Formula & Symmetry & Functional & Theoretical density [g/cm^3] & Decomposition energy (negative if stable) [meV per atom] & Cohesive energy of the solid [eV/atom] \\
\hline
trigonal MnRb$_4$SeCl$_4$ & P3m1 & r2SCAN+rVV10 & 3.18 & 48 & 3.44 \\
CsSrH3 & Pm-3m & DFT (r2SCAN) & 3.23 & 23 & 2.38 \\
rhombohedral PbMg$_5$Li$_3$Sb$_3$ & R3m & r2SCAN+rVV10 & 4.00 & 9 & 2.66 \\
tetragonal Cs$_2$SrO$_4$ & I$\bar{4}$2d & DFT (r2SCAN) & 4.83 & 3 & 3.65 \\